crystal	space group	case	method	energy of substitution [eV]
ordered Ge0.5SiSn0.5C	P3m1, no. 156	Al dopant on a Si site (next to 4 C), 1 out of 8	DFT-PBEsol	-0.95